Compound, System, Method, Remark, Result
β-Si₃N₄(0001) surface terminated with 6.0 NH₂ and 6.0 NH per nm², "band of the symmetric N-H stretch of weakly hydrogen-bonded NH2 bonded to Si (one mode per cell) at the reacting site after the step N-H* + SiMe3Cl → N-SiMe2Cl* + CH4, in-plane cell area of 1.5 nm²", DFT-PBEsol, "not checked against measurements; the product may have lower forms; rough, from few k-points", "infrared intensity per cell, sum of the two in-plane polarizations 110 km/mol"
amorphous SiO₂ with a surface OH density of 4.1 nm⁻², "band of the Si-O stretch of OH bonded to Si (mixed with the motion of the slab's own bonds; the lower in wavenumber of 2 such; one mode per cell) at the reacting site before the step O-H* + O-SiH3* → (O)2SiH2* + H2 (earlier: SiH3(NiPr2) binds at O-H and loses NiPr2 as HNiPr2), in-plane cell area of 1.5 nm²", DFT-PBEsol, "not checked against measurements; one small patch, and a learned potential made the glass; rough, from few k-points", "infrared intensity per cell, sum of the two in-plane polarizations 600 km/mol"
"AlN(10-10), with one NH2 on each top Al and one H on each top N", "band of the symmetric N-H stretch of weakly hydrogen-bonded NH2 bonded to Al (6 modes per cell) at the reacting site before the step N-H* + HfCl4 → N-HfCl3* + HCl, 0.9 nm² cell", r²SCAN+rVV10, not checked against measurements, IR intensity per cell with the field normal to the surface 1.3 km/mol
clean Si0.5Ge0.5(001)-2×1, "band of the symmetric Si-Cl stretch of Cl bonded to Si (mixed with the Si-Si stretch of SiH bonded to two Cl and Si; one mode per cell) at the reacting site after the step SiH2Cl2(g) → SiHCl2* + H* (at the two atoms of one dimer (bare Si and bare Si)), in-plane cell area of 2.5 nm²", DFT-PBEsol, "not checked against measurements; the product may have lower forms; rough, from few k-points", "infrared intensity per cell, sum of the two in-plane polarizations 12 km/mol"